Calculated properties

Calculations on Ni on Hf's site in monoclinic HfO2 [P21/c] (net spin 2 μB at charge 0 and 1 μB at charge -1) with HISS (remark: the spin is unsure; this method missed its lab check) yield a (0/−) CTL above the VBM of 1.60 eV and a (0/−) CTL below the CBM of 4.97 eV.
Calculations on the Ag interstitial in rhombohedral indium gallium zinc oxide (ZnInGaO₄) [R3m, no. 160] with DD-RSH-CAM (remark: a lower state may be missing; less sure for a partly filled d or f shell; the host's gap may be too wide; this method missed its lab check) yield a (3+/2+) CTL above the VBM of 1.01 eV, a (3+/2+) CTL below the CBM of 3.46 eV, a (2+/+) CTL above the VBM of 1.50 eV and a (2+/+) CTL below the CBM of 2.97 eV.
Calculations on antimony adatom on free-standing single-layer 1T-PtS₂ with dielectric-dependent range-separated hybrid r2SCAN (remark: a charge is only barely stable; such values missed their lab check) yield a (2+/+) CTL above the VBM of 0.00 eV, a (2+/+) CTL below the CBM of 3.16 eV and a (+2/+1) transition level referenced to vacuum of -7.26 eV.
With DD-RSH-CAM, we obtain for Zn on Ta's site in Ta3N5 [Cmcm] (on the 8f site with 6 N neighbours at a mean 2.09 Å) a (+/0) CTL above the VBM of 1.23 eV and a (+/0) CTL below the CBM of 1.07 eV.
With r2SCAN+rVV10, we obtain for P on S's site in free-standing monolayer 2H-WS2 (remark: such values missed their lab check) a (0/−) CTL above the VBM of 0.56 eV, a (0/−) CTL below the CBM of 1.41 eV and a (0/-1) transition level referenced to vacuum of -5.39 eV.
With G₀W₀@r2SCAN + r2SCAN relaxation energies, we obtain for Cu on the Si site in 4H-silicon carbide (Wyckoff 2b site, 4-fold coordinated by C, mean neighbour distance 1.89 Å) (remark: less sure for a partly filled d or f shell; an unsure finite-size correction; the host's gap may be too narrow; not converged with the cell's size; not checked against measurements) a (2−/3−) CTL above the VBM of 2.95 eV.
With DD-r2SCAN, we obtain for a Co substitutional in diamond cubic silicon (lowest-energy structure taken separately for each charge) a (0/−) CTL above the VBM of 0.59 eV, a dε(0/-1)/dP, referenced to the VBM of 6 meV/GPa and a rate of change with pressure of EC − ET for the (0/-1) level of -23 meV/GPa. When Si (Fd-3m) is measured, the defect level above the valence band is 0.39 eV (for Co, acceptor).
Calculations on Hf adatom on free-standing monolayer 2H-MoTe₂ with dielectric-dependent range-separated hybrid r2SCAN (remark: the same atoms are lower as another defect; such values missed their lab check) yield a (+/0) CTL above the VBM of 1.13 eV, a (+/0) CTL below the CBM of 0.77 eV and a (+1/0) transition level referenced to vacuum of -4.27 eV.
With HSE06 on r2SCAN geometries, we obtain for one excess Co atom in hydrogenated a-SiCN at 39 at.% H (averaged over the lowest-energy site in each cell) (remark: not checked against measurements; the glass is a bond-switching model) a (+/0) CTL above the VBM of 2.40 eV.
Calculations on Zn on the Hf site in orthorhombic HZO (HfZrO₄) [Cmmm, no. 65] with DD-RSH-CAM yield a (−/2−) CTL above the VBM of 1.76 eV and a (−/2−) CTL below the CBM of 4.69 eV.
With r2SCAN with HSE06 band edges, we obtain for the F interstitial in wurtzite beryllium oxide [P6₃mc, no. 186] (remark: a lower state may be missing; the host's gap may be too narrow; the carriers probably lie mostly on the host's atoms) a (+/−) CTL above the VBM of 3.31 eV and a (+/−) CTL below the CBM of 6.26 eV.
Calculations on the Mg interstitial in beta-molybdenum disilicide with DD-RSH-CAM (remark: an unsure finite-size correction; a charge may not be stable; a lower state may be missing; this method missed its lab check) yield a (2+/+) CTL above the VBM of 0.06 eV and a (2+/+) CTL below the CBM of 0.30 eV.